{"formula": "Ni(cyclo[CCHCHCHCH])(NO)* dissociation on Si-terminated NiSi₂(111) (forming Ni(NO)* + cyclo[CCHCHCHCH]*)", "xc": "optB88-vdW//rev-vdW-DF2", "remark": "the same calculation in rev-vdW-DF2 missed its lab check", "activation energy from the adsorbed reactant [eV]": 1.51}
{"formula": "surface reaction MoONCl(ads) → MoOCl(ads) + N(ads) on the Mo/N termination of β-Mo₂N(001)", "xc": "r2SCAN+rVV10//rev-vdW-DF2", "remark": "the same calculation in rev-vdW-DF2 missed its lab check", "activation energy from the adsorbed reactant [eV]": 1.25}
{"formula": "reaction Cu(acac)* → Cu* + acac* on Al-terminated θ-CuAl2(001)", "case": "acac: acetylacetonate", "xc": "RPBE//rev-vdW-DF2", "remark": "the surface itself rearranges; the saddle has no imaginary mode on a rigid slab", "activation energy from the adsorbed reactant [eV]": 0.23}
{"formula": "the reaction C2H5* → CH3* + CH2* on Al-terminated γ-TiAl(110)", "xc": "optB88-vdW//rev-vdW-DF2", "remark": "the same calculation in rev-vdW-DF2 missed its lab check", "activation energy from the adsorbed reactant [eV]": 1.25}